* rhombohedral ordered Mg0.2Cd0.4Hg0.4Te(11-20) (R3m), 4.6 Å thick layer: GGA-PBEsol surface energy 0.21 J/m²
* tetragonal Nb4Ru5Zn (P4/mmm): r²SCAN density of states within about 0.4 eV of the Fermi level 0.965 states/eV per atom
* monoclinic Ba2YbB2O6Cl (P2_1/m), neutral B vacancy (site 1 of 2), 48-atom simulation cell: TM density of states within about 0.4 eV of the Fermi level 0.265 states/eV per atom
* tetragonal Ti2Ir (I4/mmm), neutral Ir vacancy, 27-atom simulation cell: LDA density of states within about 0.4 eV of the Fermi level 0.718 states/eV per atom
* trigonal YInSn(11-20) (P3m1), 11.4 Å thick layer: GGA-PBEsol work function 4.03 eV
* rhombohedral La8GeP3Te4 (R-3m), I dopant on a Te site (site 1 of 2), 1/8 substitution: r²SCAN density of states within about 0.4 eV of the Fermi level 0.397 states/eV per atom
* monoclinic Hf6Zr2C3N5 (Cm), neutral N vacancy (site 1 of 5), 48-atom cell, chemical potentials of the pure elements: r²SCAN+D3(BJ) (remark: doubtful: it includes the strain energy of another functional's geometry) formation energy 3.78 eV
* triclinic CrCoTe2Br2 (P-1): rVV10 volume 25.3 Å³ per atom